formula, space group, case, theory, CBM depth below vacuum [eV]
platinum selenide (PtSe), "P42/mmc, No. 131", "(102) surface, terminated by a half layer of Pt, with PtSe2 beneath, from the bulk band edges", DFT (r2SCAN), 5.3